Simulation summary

amorphous InGaZnO4, O atom (bonded to 1 In, 2 Ga and 1 Zn; to 1 In, 1 Ga and 1 Zn without the defect; 2.64 Å from the defect) at interstitial H (charge -1; as H on metal; nearest metals Ga at 1.5 Å, Zn at 2.3 Å, Ga at 2.5 Å, Ga at 2.9 Å and Zn at 3.0 Å) by r2SCAN (remark: not checked against measurements; a learned potential made the glass; the structure isn't a minimum in HSE06; usually not the lowest form at this charge; without the cell's charged background, about 0.2 eV higher per unit of positive charge; with the core hole its sign may differ) => O 1s binding energy shift in the initial-state approximation, relative to the O mean in the pristine film -0.10 eV, initial-state chemical shift of the O 1s XPS binding energy from the same atom's defect-free value -0.10 eV
amorphous In-Ga-Zn oxide (In:Ga:Zn = 1:1:4), O atom (of a hydroxyl; neighbours Zn at 2.01 Å (which has 4 O), Zn at 2.09 Å (5 O), In at 2.21 Å (6 O); H at 0.974 Å; 0.97 Å from the defect) at interstitial H (charge +1; as a hydroxyl; nearest metals Zn at 2.3 Å, Zn at 2.5 Å, Zn at 2.5 Å, In at 2.6 Å and Ga at 2.7 Å) by r2SCAN (remark: not checked against measurements; a learned potential made the glass; without the cell's charged background, about 0.2 eV higher per unit of positive charge; with the core hole its sign may differ) => O 1s binding energy shift in the initial-state approximation, relative to the O mean in the pristine film 1.26 eV, initial-state chemical shift of the O 1s XPS binding energy from the same atom's defect-free value 1.18 eV
non-crystalline In–Ga–Zn oxide with [In]:[Ga]:[Zn] = 1:3:6, O atom (bonded to 1 In, 1 Ga and 1 Zn; 1.54 Å from the defect) at interstitial H (charge +1; as a hydroxyl; nearest metals Zn at 2.2 Å, Zn at 2.4 Å, Zn at 2.4 Å, Ga at 2.6 Å and Zn at 2.8 Å) by r2SCAN (remark: not checked against measurements; a learned potential made the glass; includes a lasting rearrangement of the glass; without the cell's charged background, about 0.2 eV higher per unit of positive charge; with the core hole its sign may differ) => O 1s binding energy shift in the initial-state approximation, relative to the O mean in the pristine film 0.02 eV, initial-state chemical shift of the O 1s XPS binding energy from the same atom's defect-free value 0.24 eV
amorphous Ga2O3, O atom (bonded to 3 Ga; 2.81 Å from the defect) at an O vacancy holding one H (charge +1; as H on metal; the missing O was bonded to 3 Ga; nearest metals Ga at 1.7 Å, Ga at 1.8 Å, Ga at 2.4 Å, Ga at 3.0 Å and Ga at 3.1 Å) by r2SCAN (remark: not checked against measurements; a learned potential made the glass; includes a lasting rearrangement of the glass; without the cell's charged background, about 0.2 eV higher per unit of positive charge; with the core hole its sign may differ) => O 1s binding energy shift in the initial-state approximation, relative to the O mean in the pristine film 0.24 eV, initial-state chemical shift of the O 1s XPS binding energy from the same atom's defect-free value 0.26 eV